Simulation summary

formula  space group  method  min. optical phonon freq. at Γ (imag. as negative) [cm-1]
Ir2Ti  Pnma, no. 62  DFT (PBEsol)  68.84
CuNiCoW  Pmmm, no. 47  DFT (PBEsol)  119.1
CdCu4Hf  F-43m, no. 216  HSE06 hybrid DFT  108.4
Al4Ga3NiCa2  P-4m2, no. 115  PET-OMat-S (machine-learned potential)  34.34